With DFT-HSE06, we obtain for Mg₄Sc₃TiRh₄Pt₄ [P4̄2m, #111] a calculated bandgap energy of 0.00 eV.
With r2SCAN+SOC, we obtain for TaMo₂ intermetallic [P4/mmm, #123] a calculated bandgap energy of 0.00 eV.
Calculations on a two-dimensional structure of TaMoS₃Te [P2/m, #10] (3 layers) with DFT (LDA) yield a calculated bandgap energy of 0.00 eV.
With optPBE-vdW, we obtain for a (101̄0)-oriented film of LaScPd₂Ga₂ intermetallic (about 12 Å thick) a calculated bandgap energy of 0.00 eV.
With DFT-HSE06, we obtain for Zr₃RuZn₂ intermetallic [P3̄m1, #164] a calculated bandgap energy of 0.00 eV.
With MGGAC, we obtain for the iron nitride Fe₃N₂ [Pnma, #62] a calculated bandgap energy of 0.00 eV.
With MS1, we obtain for Mo₂Si₃C₅ [Imm2, #44] a calculated bandgap energy of 0.00 eV.
Calculations on the (112̄0) surface plane of PtPd₂Te₃Se₃ [P3m1, #156] (7.8 Å film) with BEEF-vdW yield a calculated bandgap energy of 0.00 eV.
With DFT-PBEsol, we obtain for the (0001) surface of Ag3CuIn3 [P63/mmc] (11.2 Å film) a calculated bandgap energy of 0.00 eV.
With HISS, we obtain for the (001) surface plane of Ta₆Cr₅Mn intermetallic [Immm, #71] (6.5 Å film) a calculated bandgap energy of 0.00 eV.
With HISS+SOC, we obtain for the (100) surface plane of Au₂Zn₂In intermetallic [P4/mbm, #127] (7.8 Å film) a calculated bandgap energy of 0.00 eV.
With DFT-HSE06, we obtain for a (010) film of MgZrNi2 (about 10 Å thick (on the ordered crystal's own axes)) a calculated bandgap energy of 0.00 eV.
Calculations on the (112̄0) surface plane of hafnium rhodium sulfide Hf₃RhS₆ [R3̄, #148] (6.1 Å film) with DFT-HSE06 yield a calculated bandgap energy of 0.00 eV.
Calculations on Y6C2PS3 [C2/m] with DFT-HSE06 yield a calculated bandgap energy of 0.00 eV.
With DFT-HSE06, we obtain for the (110) surface plane of strontium gallium tantalum oxide SrGaTaO₅ [C2/c, #15] (10.4 Å film) a calculated bandgap energy of 5.27 eV.
With DFT-PBEsol, we obtain for Ba6Mg6In4GaGe [P-62m] a calculated bandgap energy of 0.00 eV.
Calculations on LiInSe2 [R-3m] with DFT-r2SCAN yield a calculated bandgap energy of 1.29 eV. Experimentally, LiInSe2 (Pna21) has a band gap of 2.86 eV.
With DFT-HSE06, we obtain for the platinum nickel boride PtNi₂B [Cmcm, #63] a calculated bandgap energy of 0.00 eV.
Calculations on the tin cadmium selenide SnCdSe₂ [R3m, #160] with rev-vdW-DF2 yield a calculated bandgap energy of 0.45 eV.
With DFT-HSE06, we obtain for Hf₃Ti₂S₅Se₅ [Cm, #8] a calculated bandgap energy of 0.68 eV.
Calculations on MgPbSe2 [R3m] with DFT-HSE06 yield a calculated bandgap energy of 1.05 eV.
With HSE03, we obtain for the aluminum vanadium oxide AlVO₄ [Cmcm, #63] a calculated bandgap energy of 4.54 eV.
Calculations on the (100) surface plane of tin telluride Sn₂Te₅ [C2/m, #12] (17.5 Å film) with DFT (LDA) yield a calculated bandgap energy of 0.71 eV.
With DFT-PBEsol, we obtain for the niobium cobalt silicide NbCoSi [P6̄2m, #189] a calculated bandgap energy of 0.00 eV.
With HSE03, we obtain for the (001) surface plane of Pd₂Al intermetallic [Pnma, #62] (11.7 Å film) a calculated bandgap energy of 0.00 eV.
Calculations on Ti₅C₃Si₂ [C2/m, #12] with DFT-HSE06 yield a calculated bandgap energy of 0.00 eV.
Calculations on the (010) surface plane of calcium yttrium zirconium nitride Ca₃YZr₂N₆ [C2/m, #12] (10.0 Å film) with HISS yield a calculated bandgap energy of 0.00 eV.
With DFT-HSE06, we obtain for La4Fe3CoSn4N4 [I-42m] a calculated bandgap energy of 0.00 eV.
Calculations on the (010) surface of ZrGeO4 [P21/c] (7.0 Å film) with WC yield a calculated bandgap energy of 2.77 eV.
With DFT-HSE06, we obtain for a (110)-oriented film of SrLa₄Ag₅ intermetallic (about 8 Å thick, with Cd for the outermost Ag) a calculated bandgap energy of 0.00 eV.
With HSE03, we obtain for the (112̄0) surface plane of HfCu₂ intermetallic [P6/mmm, #191] (10.6 Å film) a calculated bandgap energy of 0.00 eV.
With DFT-HSE06, we obtain for the rubidium copper tantalum selenide Rb₂CuTaSe₄ [Fddd, #70] a calculated bandgap energy of 2.93 eV.